Compound, Symmetry, System, Method, Remark, κL reduction at 300 K [%], Additional thermal resistivity at 300 K [m K/kW]
3C-carborundum, F4̄3m, "copper substitutional on silicon (CuSi), q = -1, S = 2/2, without phonon–carrier scattering, n_def = 1×10²⁰ cm⁻³", PBEsol (partly with r2SCAN force constants) + T-matrix and Boltzmann transport, "the same calculation in r2SCAN missed its lab check on dopants that give free carriers; the defect's scattering is probably a little low; leaves out scattering by the defect's spin or reorientation; may not be converged in the phonon mesh; rough, as its electronic state depends on the k-points; sensitive to a small gap between the defect's levels", 78, 7.3
wurtzite ZnO, P63mc, "interstitial Na, charge +1, no free-carrier scattering, 1e20 defects/cm³, averaged over directions", HSE06 (partly with r2SCAN force constants) + T-matrix and Boltzmann transport, the same calculation in r2SCAN missed its lab check on dopants that give free carriers; the defect's scattering is probably a little low, 28, 7.1